First-principles data

1. first transition state in the aqueous oxidation of the Si-H bond of Si(SiH3)(PH2)(OH)-H (a cluster model of silicon with phosphorus) by H2O2, 3 further explicit waters, etchant at 1 mol/L, multistep oxidation; at this point: Si-O forms and H transfer: B3LYP-D4/C-PCM distance between the central Si and the leaving H 1.531 Å, unsigned wavenumber of the imaginary mode 353 cm⁻¹, incipient Si–O bond length 2.009 Å, angle between the forming bond and the leaving-group bond 173 °